DFT (r2SCAN) gives an In atom (bonded to 4 O; to 5 O without the defect; 2.29 Å from the defect) at an O vacancy holding one H (charge +1; as H on metal; the missing O was bonded to 3 In and 1 Zn; nearest metals In at 1.9 Å, In at 2.3 Å, In at 2.3 Å, Zn at 2.7 Å and In at 3.3 Å) in amorphous In-Zn oxide (In:Zn = 2:1) (remark: such values missed their lab check, which had only other elements; a learned potential made the glass) a quadrupole coupling C_Q of ¹¹⁵In of 186 MHz and a field-gradient asymmetry η of 0.77.
LAK on r2SCAN geometries gives an In atom (bonded to 5 O; 2.91 Å from the defect) at interstitial H (charge -1; as a hydroxyl; nearest metals In at 2.5 Å, In at 2.6 Å, In at 2.6 Å, In at 2.8 Å and In at 2.9 Å) in amorphous oxide of In and Zn in the atomic ratio 5:1 (remark: such values missed their lab check, which had only other elements; a learned potential made the glass; it may ionize in a larger cell; metals trap two of the electrons, and in HSE06 such forms are almost never as stable as charge +1) a quadrupole coupling C_Q of ¹¹⁵In of 196 MHz.